rhodium silicide (RhSi) [Pnma], Si_Rh–V_Rh defect complex by DFT (PBEsol) (remark: the same calculation in r2SCAN missed its lab check on diffusion in compounds; a lower path may exist) -> migration barrier (along c) 2.84 eV, activation energy of diffusion, formation plus migration (along c, stoichiometric crystal at 300 °C) 7.58 eV, migration barrier counted from the lowest metastable state on its path (along c) 2.72 eV
Si0.5Ge0.5(100)-(2×1), with one H on each dimer atom, C atom (in C2H6Ga; bonded to 3 H and Ga; one of 2 alike) of reacted GaMe3 (split into C2H6Ga (on Ge) and CH3 (on Si)), coverage 0.82 per nm² by PBEsol ΔSCF on r2SCAN+rVV10 geometries (remark: not checked against measurements; one random arrangement of the alloy; other products may be lower) -> core-level C 1s binding-energy shift (relative to C bonded to 3 H and Ga in gaseous GaMe3) -0.97 eV
aqueous cleavage of the Sn-O bond of Sn(OH)3-OSn(OH)3 (a cluster model of SnO2) by oxalic acid, 3 added explicit waters, c(etchant) = 1 mol/L, via initial addition of the new group to the metal by ωB97M-V/SMD//B3LYP-D4 (remark: this method missed its lab check; no saddle was found, so a constrained structure stands in for it; includes the metal's uptake of water; the metal may hold too few waters; forms with a further bridge, which can be much lower, were left out) -> Gibbs energy of the fourth transition state relative to the separated reactants (Sn-O breaks, 25 °C) -99.6 kJ/mol
α-quartz silica, N interstitial defect, charge -2, spin 1/2, about C1 symmetry, nucleus: Si with 4 O at 1.68 to 1.74 Å and 1 N at 1.76 Å, 1.76 Å from the atom with the most spin by hybrid DFT (HSE06) (remark: this charge is never the stable one; the isotropic part lacks core polarization) -> principal ²⁹Si hyperfine value (smallest in size) 29.2 MHz, principal ²⁹Si hyperfine value (middle in size) 38.8 MHz, principal ²⁹Si hyperfine value (largest in size) 40.1 MHz